First-principles data

Crystal & System & Theory & Remark & Quadrupole coupling C_Q of ¹⁷O [MHz] \\
\hline
amorphous In-Ga-Zn oxide (In:Ga:Zn = 3:1:2) & O atom (bonded to 2 In and 1 Ga at 1.87 to 2.17 Å), defect-free, quenched sample 4 & HSE06 on r2SCAN geometries & such values missed their lab check; a learned potential made the glass & 5.82 \\